SnSi11 (P-4m2), In substituting for Sn, 1 in 4 by r2SCAN meta-GGA -> a-axis length 3.893 Å, c 16.75 Å, average distance from the impurity site to the 4 nearest atoms 2.561 Å, relative change in volume per atom -0.057 %